At the r²SCAN+D4 level, orthorhombic CNBr (space group Pmmn) shows a ⁷⁹Br NQR frequency of 354.88 MHz.